Crystal & Symmetry & Method & Computed smallest direct band-gap energy Eg,dir [eV] \\
\hline
Cs2CdGe4 & Imm2 & DFT-HSE06 & 1.98 \\